SiH3N(CH3)2 adsorbed on Si-terminated IrSi(011) (axes b < a < c) precovered with 5.1 F per nm², surface cell area 1.57 nm² by rev-vdW-DF2 (remark: it may split as it lands) -> smallest bond length between H of the adsorbate and Ir of the surface 1.73 angstrom, C–N bond length in the adsorbate 1.46 angstrom, N–Si bond length in the adsorbate 1.69 angstrom, longest silicon-hydrogen bond length in the adsorbate 1.74 angstrom